Calculated properties

tetragonal FeYAsS in P4/nmm, ↑↓↑↓ spin stacking of (110) planes
functional: SCAN
remark: doubtful: it includes the strain energy of another functional's geometry
energy relative to the ferromagnetic start: -165.9 meV per Fe atom